First-principles data

compound  space group  functional  atomic volume [Å³/atom]
Cd$_{4}$HgTe$_{5}$  R3m  PBEsol  34.2